Simulation summary

According to binary-encounter-Bethe (BEB) theory on G0W0 levels//ωB97X-D3(BJ), gaseous MnO2Cl (name: chlorodioxomanganese) (remark: not checked against measurements; a ground state's spin is unsure) has a total electron-impact ionization cross section at 12 eV of 0.0178 Å², a total electron-impact ionization cross section at 15 eV of 0.768 Å², a total electron-impact ionization cross section at 20 eV of 2.73 Å², a total electron-impact ionization cross section at 30 eV of 5.53 Å², a total electron-impact ionization cross section at 50 eV of 8.22 Å² and a total electron-impact ionization cross section at 70 eV of 9.06 Å².
According to LC-ωPBE-D3(BJ)/SMD//B3LYP-D4 with no outer waters, the aqueous conversion of [Sc(HSO4)(H2O)6]²⁺ (capped octahedral, singlet, ligand bound by 1 sulfuryl O, protonated at sulfuryl O) to [Sc(HSO4)(H2O)7]²⁺ (dodecahedral, singlet, ligand bound by 1 sulfuryl O, protonated at sulfuryl O) (balanced by liquid water; ligand, in any protonation state: sulfate) (remark: not checked against measurements) has a standard Gibbs energy change at 25 °C of 9.8 kJ/mol.
According to transition-state theory on r2SCAN+rVV10, one H2O molecule in GeSe with an amorphous structure (remark: not checked against measurements; a learned potential made the glass; uncertain by an order of magnitude or more; a real film may be far more permeable; in some cells a lower path may be missing, or what the saddle joins is unconfirmed, or the barrier is only a lower bound for its path) has a log10 of the permeability in mol/(m s Pa) (dilute gas, 200 °C, median over 5 cells) of -22.5 and a log10 of the permeability in mol/(m s Pa) (dilute gas, 400 °C, median over 5 cells) of -20.4.
At the r²SCAN level, the recoil ejection of SiF2(NH2)(NH3) from the surface of NH₂/NH-terminated a-Si₃N₄, reconstructed, then dosed with HF at 6.9 nm⁻² (kick along the outward normal to the group fragment of 1 Si, 2 F, 2 N and 5 H as a whole, which has 1 Si-N bond to the surface and whose Si lies 1.24 Å below the highest atom, 1.16 nm² cell at 0 K) (remark: not checked against measurements; a learned potential made the glass) shows a frozen-atom removal energy (to take neutral fragment of 1 Si, 2 F, 2 N and 5 H far away with every atom frozen) of 5.80 eV.
According to r²SCAN, O-site S adjacent to Hf-site In in baddeleyite-type hafnium oxide (q = +3, 4-fold coordinated O site, host O–Hf bond lengths 2.14–2.25 Å) has a Bader charge of Hf (one atom 3.3 Å from the defect's centre) of 2.58 e, a Bader charge of O (one atom 3.5 Å from the defect's centre) of -1.38 e, a Bader charge of Hf (one atom 3.6 Å from the defect's centre) of 2.61 e, a Bader charge of O (one atom 3.6 Å from the defect's centre) of -1.33 e, a Bader charge of O (one atom 3.9 Å from the defect's centre) of -1.37 e and a Bader charge of O (one atom 4.0 Å from the defect's centre) of -1.32 e.
At the r²SCAN level, an interstitial H atom adjacent to In-site Si in InP (indium phosphide) (charge 0, C3v symmetry, local vibrational mode: the 3rd highest of 7, 2-fold degenerate) shows an isotope shift of the harmonic wavenumber (³⁰Si in place of ²⁸Si at the defect's Si) of -8.6 cm-1.
At the r2SCAN with HSE06 band edges + a polaron self-interaction correction level, Hf-site K in hafnon (hafnium silicate) (remark: such peaks were too low in GaN) shows an emission peak if radiative (electron capture at charge -2) of 3.97 eV.
At the r2SCAN+rVV10 level, adsorbed aniline on the bare (100) surface of nickel (non-dissociative adsorption, θ = 1.04 nm⁻²) shows a shortest bond from adsorbate C to surface Ni of 1.97 Å, a shortest bond from adsorbate N to surface Ni of 2.03 Å, a largest change in C-C bond length on adsorption of 0.062 Å and a largest change in C-N bond length on adsorption of 0.051 Å.
At the LAK on r2SCAN geometries level, an O atom (bonded to 4 In at 2.11 to 2.27 Å) (the lower in coupling of 2 such) in In-Zn-O in the amorphous phase (In:Zn at. ratio 1:1) (defect-free, melt-quenched sample 6) (remark: such values missed their lab check; a learned potential made the glass) shows a quadrupole coupling C_Q of ¹⁷O of -2.02 MHz.
At the HSE level, Al-site Mo in AlN (aluminum nitride) (charge -1, spin 2, about C1 symmetry, nucleus: N with 3 Al at 1.86 Å and 1 Mo at 2.12 Å, 2.12 Å from the atom with the most spin) shows a net p spin on the atom (in its PAW sphere) of 0.018 electrons.
At the r2SCAN on HSE06 geometries level, Si on Ga's site next to a vacancy of P in zinc-blende GaP in F-43m (charge -1, spin 1/2, about C1 symmetry, nucleus: Ga with 3 P at 2.40 to 2.55 Å and 1 Ga at 2.69 Å, 3.45 Å from the atom with the most spin) (remark: a lower, rearranged state exists; the isotropic part lacks core polarization; in a test radical the isotropic part was over 25% off the all-electron value) shows an isotropic ⁶⁹Ga hyperfine coupling a of 225 MHz and an axial ⁶⁹Ga hyperfine coupling b (A∥ = a + 2b) of 7.50 MHz.
At the HSE06-D3(BJ)//r2SCAN+rVV10 level, the etch step (*O)2Si(OH)2 + HF(g) + NH3(g) → (*O)SiF(OH)2 + *OH + NH3(g) (HF breaking the Si-O back bond, with NH3 as the proton's relay) on OH-terminated α-quartz SiO₂(0001) (9.7 geminal silanols/nm²) (1.44 nm² surface cell) (remark: r2SCAN+rVV10 missed its lab check on barriers; a lower path may exist) shows an activation barrier (from the adsorbed state) of 1.63 eV.
At the transition-state theory with Eckart tunneling on PW6B95-D3(BJ)//ωB97X-D3(BJ) level, the gas-phase ligand-exchange reaction WH₃Cl₂ + AlH₃ → WH₄Cl + AlH₂Cl (remark: not checked against measurements; in ωB97M-V at 300 °C it's limited by collisions, so only an upper bound; one step's saddle wasn't found in DFT; part of the path wasn't followed, so the barrier may be higher; overstated, as the saddle lies below the reactants; the pair may be trapped as a complex; strong spin-orbit coupling is left out) shows a log10 of the rate constant in cm³ molecule⁻¹ s⁻¹ (100 °C, high-pressure limit) of -9.4, a log10 of the rate constant in cm³ molecule⁻¹ s⁻¹ (200 °C, high-pressure limit) of -9.3, a log10 of the rate constant in cm³ molecule⁻¹ s⁻¹ (300 °C, high-pressure limit) of -9.3 and a log10 of the rate constant in cm³ molecule⁻¹ s⁻¹ (400 °C, high-pressure limit) of -9.3.
At the HSE06 on r2SCAN geometries level, an H atom (of a hydroxyl; nearest O at 1.001 and 2.83 Å; its O has Ga at 1.86 Å (which has 4 O), In at 2.11 Å (6 O)) at interstitial H (charge -1; as a hydroxyl; nearest metals Ga at 2.2 Å, Ga at 2.3 Å, In at 2.7 Å, Ga at 3.3 Å and Ga at 3.6 Å) in In-Ga-O in the amorphous phase (In:Ga at. ratio 1:5) (remark: such values missed their lab check, which had only other elements; a learned potential made the glass; the structure isn't a minimum in HSE06; it may ionize in a larger cell; metals trap two of the electrons, and in HSE06 such forms are almost never as stable as charge +1) shows a quadrupole coupling C_Q of ²H of 0.210 MHz and a field-gradient asymmetry η of 0.08.
According to HSE, an In atom (bonded to 5 O at 2.07 to 2.48 Å and 1 N at 2.12 Å; bonded to the added N; 0.3 Å into the amorphous InGaZnO4 from the interface) at an O vacancy with added N (charge +1; 1.6 Å into the amorphous SiO2 from the interface) in a stack of a-SiO₂ on a-InGaZnO₄ (model 2) (remark: one small model of the interface) has an intrinsic-atomic-orbital (IAO) charge of In (ground state) of 1.21 e.
According to PBEsol ΔSCF on r2SCAN+rVV10 geometries, a surface Ta atom (bonded to 10 Ta, and to F of the adsorbate; level with the adsorbate-free surface's top heavy atom; one of 5 alike) beside reacted SiF4 (split into F3Si (on Ta) and F (on Ta)) on bare Ta(110) (coverage 0.81 per nm²) (remark: its lab check passed, but had no case like this; other products may be lower) has a core-level Ta 4f7/2 binding energy (from the Fermi level, calibrated to one measured line) of 22.19 eV and a core-level Ta 4f7/2 binding-energy shift (relative to the substrate's own line) of 0.62 eV.
According to harmonic transition-state theory on rev-vdW-DF2, Ir(acac)3* → Ir(CH₃C(O)CC(CH₃)O)(acac)2* + H* on Al-modified Ir(211) (Al coverage 4.4 nm⁻²) (1.82 nm² cell, acac: acetylacetonate) (remark: this method missed its lab check on clean surfaces' barriers; may be too fast, as any rise to the separated fragments isn't counted) has a log10 of the forward rate constant in s⁻¹ (200 °C) of 12.0, a log10 of the forward rate constant in s⁻¹ (300 °C) of 12.4, a log10 of the forward rate constant in s⁻¹ (400 °C) of 12.7 and a log10 of the reaction probability per collision from the gas (300 °C) of 0.0.
At the ωB97M-V//ωB97X-D3(BJ) level, the fragmentation of an isolated Ru(PF₃)₅ molecule into Ru(PF₃)₄⁻ and PF₃ upon electron attachment (remark: not checked against measurements) shows a thermochemical threshold energy at 0 K of -1.06 eV.
At the r2SCAN-D4/SMD//B3LYP-D4 with 12 explicit outer waters level, aqueous complex formation ([Co(H₂O)₆]^2+ + C₄H₅NO₄^2- = [Co(C₄H₅NO₄)(H₂O)₃] + 3 H₂O) (ligand, in any protonation state: L-aspartate) (remark: the same calculation in ωB97M-V/SMD missed its lab check; the method's mean absolute error on like measurements is 2.9 log units) shows a log10 of the binding constant at 25 °C of 15.3.
According to RPBE//rev-vdW-DF2, the reaction Zr(N(CH3)2)3(Cp)* → Zr(CH3NCH2)(N(CH3)2)2(Cp)* + H* on Al-terminated D023-ZrAl3(110) (remark: this method puts whole depositions too far uphill) has a reaction energy (each species adsorbed separately) of -0.22 eV.
According to HSE06 on r2SCAN geometries, an O atom (bonded to 2 Ga and 1 Zn; 2.65 Å from the defect) at interstitial H (charge -1; as a hydroxyl; nearest metals Zn at 2.5 Å, Ga at 2.5 Å, Zn at 2.6 Å, Ga at 2.8 Å and Ga at 3.0 Å) in amorphous Ga-Zn oxide (Ga:Zn = 5:1) (remark: such values missed their lab check; a learned potential made the glass; metals trap two of the electrons) has a quadrupole coupling C_Q of ¹⁷O of 5.69 MHz.
At the harmonic transition-state theory on rev-vdW-DF2 level, scission of surface-bound Mo(C₆H₆)₂ into surface-bound Mo(C₆H₆) and C₆H₆ on Mo(110) predosed with O to 4.6 atoms/nm² (surface cell area 1.75 nm²) (remark: this method missed its lab check on clean surfaces' barriers; the path may rise further; any barrier to entering the layer is left out; only an estimate, as no saddle converged; may be too fast, as any rise to the separated fragments isn't counted) shows a log10 of the reaction probability per collision from the gas (300 °C, if the layer doesn't block it) of 0.0.
At the r2SCAN on HSE06 geometries level, Hf-site Si adjacent to O-site C in ordered Hf₀.₅Zr₀.₅O₂ in Pc (polar orthorhombic phase, Hf and Zr in alternate (001) planes, charge -1, spin 1/2, on the O site with 2 Hf and 2 Zr at a mean 2.19 Å, about C1 symmetry, nucleus: O with 1 Si at 1.68 Å and 2 Zr at 2.07 to 2.27 Å, 2.64 Å from the atom with the most spin) (remark: this charge is never the stable one; in a test radical the isotropic part was over 25% off the all-electron value) shows an isotropic ¹⁷O hyperfine coupling a of -14.5 MHz and an axial ¹⁷O hyperfine coupling b (A∥ = a + 2b) of -5.31 MHz.
According to optB88-vdW//rev-vdW-DF2, the reaction Ta(N(CH3)2)5* + H* → Ta(N(CH3)2)4* + HN(CH3)2* on N-terminated ε-TaN(10-11) (remark: this method puts whole depositions too far uphill) has a reaction energy (each species adsorbed separately) of -1.63 eV.